## clean AlN(0001)-(2×2) with Al adatoms, reaction N2H4(g) → N2H3* + H* (dissociative adsorption; N2H3 goes to the Al rest atom and H to the Al adatom) at an adatom and the nearest rest atom (bare Al and bare Al), 1.00 nm² cell
r2SCAN+rVV10 results
N-Al distance at the transition state (a bond that the reaction forms): 1.88 Å
H-Al distance at the transition state (a bond that the reaction forms): 1.95 Å
N-H distance at the transition state (a bond that the reaction breaks): 1.55 Å
lower bound on the transition state's imaginary frequency: 1051 cm-1